First-principles data

When a parallel-plate capacitor of wurtzite-type GaN(0001) with both Ta(110) plates grounded (8 cation planes thick, bcc Ta strained to fit the film, single domain) is calculated with LDA on r2SCAN+rVV10 geometries (remark: not checked against measurements; an interface reacted; carriers spilled into the film in r2SCAN+rVV10, so barriers and fields reflect a pinned band edge, not the interface), the out-of-plane internal field E_int in the film (positive if parallel to the polarization) is 7.1 MV/cm.
We ran r2SCAN on r2SCAN+rVV10 geometries on a C atom (in C12H31N4W; bonded to 3 H and N; C-N 1.45 Å; one of 2 alike) of reacted W(NtBu)2(NMe2)2 (turned into C12H31N4W (with H from the slab, on O)) on OH-terminated α-quartz SiO2(0001) with 9.7 OH nm⁻² as geminal silanols (coverage 0.70 per nm²) (remark: other products may be lower) and found that its Bader charge on C in the ground state is 0.40 e, its Bader charge of C with the core hole (hole charge included) is -0.76 e, its ΔN_Bader of the adsorbate (core-hole state minus ground state, overestimates charge transfer) is 0.07 and its initial-state ΔBE(C 1s) range across like atoms (max − min) is 0.08 eV.
We ran RPBE//rev-vdW-DF2 on CO2(ads) on CO-precovered Rh(111) with a CO areal density of 6.0 × 10^14 cm⁻² (1.01 nm² cell) (remark: the same calculation in rev-vdW-DF2 missed its lab check on clean surfaces) and found that its adsorption energy ΔE_ads (exothermic negative) is 0.13 eV and its change in adsorption energy relative to the clean surface (positive = weaker binding) is 0.03 eV.
When polar Pca2₁ ZrO2 with cation-site fractions of 6.25% Gd and 6.25% Ta (stress-free, one quasi-random Zr28Gd2Ta2O64 cell, uniform polarization reversal through the tetragonal structure) is calculated with PBEsol (remark: not checked against measurements), the energy offset of the reversed-polarization state from the starting state, without dopant migration is -4.0 meV per formula unit and the spontaneous polarization P_s (half the switched charge along c) is 53.5 μC/cm².
When the reaction Mo(C6H6)2 → Mo(C6H6)* + C6H6 at a full inhibitor layer of acetic acid (bound by AcOH + NH2* → C2H3O2* + NH3; 4.3 per nm²) on amorphous Si3N4 with surface densities of 4.3 NH2 and 4.3 NH per nm² (1.16 nm² cell, gas at 10 Pa) is calculated with transition-state theory on rev-vdW-DF2//r2SCAN+rVV10 (remark: not checked against measurements; from a constrained structure, not a true saddle; its edge-sharing tetrahedra may be unusually reactive; one patch of a glass that a learned potential made; the slab has a lower form; the true top may be higher; with estimated vibrations), the Arrhenius E_a of the reaction from the adsorbed state at 250 °C is 1.33 eV and the common logarithm of the forward reaction rate coefficient (per second, from the adsorbed state) at 250 °C is -0.6.
When Ag on Ge's site in α-GeTe (space group R3m) is calculated with r2SCAN+rVV10 with HSE06 band edges + a hydrogenic model with r2SCAN's band mass (remark: spin-orbit coupling matters here, and is left out; less sure for a partly filled d or f shell; this method missed its lab check), the transition level ε(0/1-) measured from the VBM is 0.00 eV and the transition level ε(0/1-) measured down from the CBM is 0.72 eV.
When the dissociative attachment process e + WF4(NH2) → F + WF3(NH2)⁻ in the gas phase is calculated with B2GP-PLYP-D3(BJ)//ωB97X-D3(BJ) (remark: not checked against measurements), the thermodynamic threshold (T = 0 K) is 3.94 eV.
We ran optB86b-vdW on r2SCAN geometries on Co migration by the interstitial mechanism in NbC (space group Fm-3m) (remark: not checked against measurements; sensitive to the numerical settings) and found that its migration energy for three-dimensional diffusion is 2.41 eV and its E_sol of Co at the highest saddle point (μ_Co = E_bulk) is 6.13 eV.
We ran PBEsol ΔSCF on r2SCAN+rVV10 geometries on an In atom (in CH3In; bonded to C, and to 2 Si of the surface) of reacted InMe3 (split into CH3In (on Si) and 2 × CH3 (on Si)) on bare Si(100) p(2×2) surface with tilted dimers (coverage 0.85 per nm²) (remark: its lab check passed, but had no case like this; its calibration, in a metal, may not carry over; other products may be lower) and found that its In 3d5/2 XPS peak position on a binding-energy scale zeroed at the adsorbate-free surface's vacuum level and calibrated with one measured line is 449.32 eV.
When the band of the Al-O stretch of OH bonded to Al (mixed with the motion of the slab's own bonds; 8 modes per cell) on (3 OH + H2O)/AlN(0001) with one adsorbate atop every surface Al (1.0 nm² cell) is calculated with rev-vdW-DF2 (remark: the slab has an unscreened polarization field), the intensity-weighted mean harmonic frequency is 681 cm⁻¹.
When a C atom (in C4H10O3P; bonded to 2 H, C and P) of reacted BuPO3H2 (split into C4H10O3P (on Zr) and H (on O)) on ZrO2(-111) (monoclinic, hydroxylated, bridging OH at 4.5 nm⁻²) (coverage 0.75 per nm²) is calculated with r2SCAN ΔSCF on r2SCAN+rVV10 geometries (remark: its lab check passed, but had no case like this; other products may be lower), the C 1s XPS peak position on a binding-energy scale zeroed at the adsorbate-free surface's vacuum level and calibrated with one measured line is 289.84 eV.
When the CSL Σ=3 asymmetric tilt boundary in fcc Au, with (11-1) of one grain facing (-1-15) of the other and a common [1-10] tilt axis is calculated with PBEsol with spin–orbit coupling + Landauer transport (remark: the same calculation in r2SCAN missed its lab check; a lower structure may exist), the area-normalized resistance is 0.273 fΩ m², the mean probability of electron backscattering into the (11-1) grain for incidence from that grain is 17.2 %, the mean probability of electron backscattering into the (-1-15) grain for incidence from that grain is 20.8 % and the Landauer–Büttiker conductance per unit area is 0.6949 ×10¹⁵ S/m².
We ran r2SCAN-D4//ωB97X-D3(BJ) on gas-phase dissociative attachment (e + GeF2(NH2) → NH2 + GeF2⁻) (remark: not checked against measurements) and found that its thermodynamic threshold (T = 0 K) is 0.58 eV.
We ran B3LYP-D4/C-PCM on the aqueous-phase scission of the Si-C linkage by OH⁻ in the SiF3-CH3 cluster representing an organosilicate low-κ dielectric (1 further explicit water, etchant at 1 mol/L, associative path) (remark: this method missed its lab check; with so few waters the separated reactants lie too high, so the etchant seems too reactive) and found that its free energy rise between the two structures that determine the ωB97M-V barrier (25 °C) is 162.3 kJ mol⁻¹.
When the reaction Si-O + HF → Si-F + H-O of one molecule with one Si-O bond in amorphous Si40O40N18C10H14 cell representing SiOCN with 11 at.% H (at one 1.62 Å bond picked as typical, with the attacked Si bonded to 3 O and 1 N, and the leaving O to 2 Si at an angle of 120° to the bond) is calculated with r2SCAN+rVV10 (remark: the glass is a bond-switching model; the attacked bond doesn't fully break), the ZPE correction to the reaction energy (from the gas-phase molecule and pristine glass) is 0.10 eV.
We ran harmonic transition-state theory on optB88-vdW//rev-vdW-DF2 on the fragmentation of adsorbed Ni(CO)2 into Ni(CO) and CO adspecies on Si-terminated NiSi2(111) (remark: the same calculation in rev-vdW-DF2 missed its lab check on barriers) and found that its log10 of the rate constant of the forward reaction in s⁻¹ at 200 °C is 4.1, its log10 of the rate constant of the forward reaction in s⁻¹ at 300 °C is 5.5, its log10 of the rate constant of the forward reaction in s⁻¹ at 400 °C is 6.5 and its lg(k_rev/s⁻¹) at 300 °C, site-normalised, unit coverages is 9.7.
We ran r2SCAN-D4//ωB97X-D3(BJ) on the reaction WCl4(OH)(g) + e⁻ → WCl3(OH)⁺(g) + Cl(g) + 2e⁻ (remark: not checked against measurements) and found that its thermodynamic threshold (T = 0 K) is 10.86 eV.
When the decomposition of surface-bound CH3C(CH3)OH to surface-bound CH3C(CH2)OH and hydrogen adatom on Ir(111) is calculated with harmonic transition-state theory on r2SCAN+rVV10//rev-vdW-DF2 (remark: the same calculation in rev-vdW-DF2 missed its lab check on barriers), the log10 of the rate constant of the forward reaction in s⁻¹ at 200 °C is 9.2, the log10 of the rate constant of the forward reaction in s⁻¹ at 300 °C is 9.8, the log10 of the rate constant of the forward reaction in s⁻¹ at 400 °C is 10.2 and the lg(k_rev/s⁻¹) at 300 °C, site-normalised, unit coverages is 5.8.
We ran rev-vdW-DF2 on the reaction Ru(acac)2(CO)2* + O* → Ru(acac)2(CO)* + CO2* on Ru(0001) (acac: acetylacetonate) (remark: this method puts whole depositions too far uphill) and found that its reaction energy with each species adsorbed separately is -0.02 eV.
We ran DD-r2SCAN on C_O-C_O in monoclinic hafnia (space group P2_1/c, no. 14) (in its lowest form at each charge) (remark: not checked against measurements) and found that its lowest principal elastic dipole moment at charge 0 (positive sign: defect expands the lattice) is 0.7 eV, its P_2 (q = 0), elastic dipole tensor eigenvalue with P_1 ≤ P_2 ≤ P_3 (positive for expansion) is 8.6 eV and its largest eigenvalue of the defect force-dipole tensor at charge 0 (positive when the defect expands the lattice) is 22.1 eV.
We ran B2GP-PLYP-D3(BJ)//ωB97X-D3(BJ) on gaseous MoCp(CO)3 (name: tricarbonyl(cyclopentadienyl)molybdenum) and found that its IP_vert is 7.82 eV.
When the reaction Cu(dmap)2* → Cu(dmap)* + dmap* on Al-terminated θ-CuAl2(001) precovered with 15.9 Al per nm² (1.83 nm² cell, dmap: 1-dimethylamino-2-propoxide) is calculated with rev-vdW-DF2 (remark: this method missed its lab check on clean surfaces' barriers; the surface itself rearranges), the transition-state energy relative to the gas-phase reactant is -4.28 eV and the ΔE_TS relative to the clean surface (gas-phase reference for both) is 0.25 eV.
When the CH2C(CH2)C(CH)CH* → CH2C(CH2)CCH* + CH* step on ruthenium/silicon-terminated CsCl-type RuSi(110) is calculated with harmonic transition-state theory on rev-vdW-DF2 (remark: this method missed its lab check on barriers; the surface itself rearranges), the log10 of the rate constant of the forward reaction in s⁻¹ at 200 °C is 1.2, the log10 of the rate constant of the forward reaction in s⁻¹ at 300 °C is 3.3, the log10 of the rate constant of the forward reaction in s⁻¹ at 400 °C is 4.9 and the lg(k_rev/s⁻¹) at 300 °C, site-normalised, unit coverages is 7.4.
We ran rev-vdW-DF2 on the reaction SiClCH3* → SiCH3* + Cl* on Si-terminated ZrSi2(021) (axes c < a < b) (remark: this method missed its lab check) and found that its E_a from the adsorbed reactant is 0.31 eV.
We ran ωB97X-D3(BJ) on gaseous PtO2⁺ (doublet, cation of: platinum dioxide) and found that its harmonic frequency ω_1 (of 4 modes, lowest first) is 137 cm⁻¹, its harmonic frequency ω_2 (of 4 modes, lowest first) is 138 cm⁻¹, its harmonic frequency ω_3 (of 4 modes, lowest first) is 661 cm⁻¹ and its harmonic frequency ω_4 (of 4 modes, lowest first) is 773 cm⁻¹.
When the product complex of the gas-phase silylation Ru(Me-amd)2(CO)2 + Si2H6 → Ru(Me-amd)(SiH3)(CO)2 + SiH3N(C(CH3)(NCH3))(CH3) (singlet; Me-amd: N,N'-dimethylacetamidinate) is calculated with r2SCAN-D4//ωB97X-D3(BJ) (remark: not checked against measurements), the enthalpy minus the summed enthalpies of the isolated reactants, all at 298 K is -99.3 kJ mol⁻¹.
We ran rev-vdW-DF2 on r2SCAN+rVV10 geometries on one Cr atom on free-standing graphene with a six-atom hole (one ring) whose 6 rim atoms are replaced by O (remark: the same calculation in r2SCAN+rVV10 missed its lab check) and found that its E_sheet + E_free atom − E_sheet+atom at the most stable site is 1.41 eV and its ΔE at the most stable site, relative to an adatom on the defect-free sheet is -1.00 eV.
We ran B3LYP-D4/C-PCM on the intermediate in the aqueous cleavage of the Si-N bond of Si(OH)3-NHSiH3 (a cluster model of silicon nitride) by H3PO4 (3 further explicit waters, etchant at 1 mol/L, associative path; at this point: adduct) and found that its r(Si–N_leaving) is 1.979 Å.
We ran r²SCAN on a Zn atom (bonded to 4 O; to 5 O without the defect; 2.93 Å from the defect) at interstitial H (charge -1; as H on metal; nearest metals In at 1.8 Å, Zn at 1.9 Å, In at 2.5 Å, In at 2.8 Å and Zn at 2.8 Å) in a-InZnO (In:Zn = 1:1) (remark: such values missed their lab check; a learned potential made the glass; usually not the lowest form at this charge) and found that its zinc-67 quadrupolar coupling C_Q is 18.4 MHz and its electric field gradient asymmetry parameter is 0.63.
When an O atom (bonded to 4 In; 2.82 Å from the defect) at interstitial H (charge -1; as a hydroxyl; nearest metals In at 2.6 Å, In at 2.7 Å, In at 2.8 Å, In at 2.9 Å and In at 2.9 Å) in In2O3 in the amorphous state is calculated with LAK on r2SCAN geometries (remark: such values missed their lab check; a learned potential made the glass; it may ionize in a larger cell; metals trap two of the electrons, and in HSE06 such forms are almost never as stable as charge +1; includes a lasting rearrangement of the glass), the ¹⁷O quadrupolar coupling constant C_Q is -1.50 MHz.
When gaseous Zr(OH)2 is calculated with r2SCAN-D4//PBE0-D3(BJ) (remark: a ground state's spin is unsure), the energy of the triplet relative to the singlet is -7.6 kJ mol⁻¹.
We ran r²SCAN on a Ga atom (bonded to 4 O; 2.78 Å from the defect) at interstitial H (charge -1; as H on metal; nearest metals Zn at 1.6 Å, Zn at 1.7 Å, Ga at 2.8 Å, Zn at 3.3 Å and Ga at 3.3 Å) in amorphous In-Ga-Zn oxide (In:Ga:Zn = 2:1:2) (remark: not checked against measurements; a learned potential made the glass; usually not the lowest form at this charge; without the cell's charged background, about 0.2 eV higher per unit of positive charge; with the core hole its sign may differ) and found that its initial-state Ga 1s core-level shift (CLS) from the mean Ga binding energy in the defect-free film is 0.20 eV and its Ga 1s binding energy shift in the initial-state approximation, relative to the same atom without the defect is 0.14 eV.